{"compound": "uncovered Cu(111) compared with a SiOCH surrogate, methylated amorphous SiO2 carrying 2.8 Si-bound CH3 and 1.4 OH per nm²", "system": "initial uptake of bis(ethylcyclopentadienyl)ruthenium after the inhibitor aniline (100 Pa; a layer with a one-molecule gap in each cell wherever it stays), precursor at 10 Pa", "method": "transition-state theory on rev-vdW-DF2//r2SCAN+rVV10 (no better than guessing on published processes)", "remark": "this method missed its lab check on sticking probabilities; first steps on ideal surfaces, not a film's selectivity; one patch of a glass that a learned potential made; the limits are for a further step that takes 1 s or no time; the slab may have a lower form; this approach missed its lab check on selectivity; uptake on Cu(111) is rough; uptake on SiOCH is rough", "lower limit of log10 of the uptake rate on Cu(111) over that on SiOCH (150 °C)": 12.1, "lower limit of log10 of the uptake rate on Cu(111) over that on SiOCH (250 °C)": 11.2, "lower limit of log10 of the uptake rate on Cu(111) over that on SiOCH (350 °C)": 8.9, "upper limit of log10 of the uptake rate on Cu(111) over that on SiOCH (150 °C)": 17.2, "upper limit of log10 of the uptake rate on Cu(111) over that on SiOCH (250 °C)": 13.0, "upper limit of log10 of the uptake rate on Cu(111) over that on SiOCH (350 °C)": 10.4}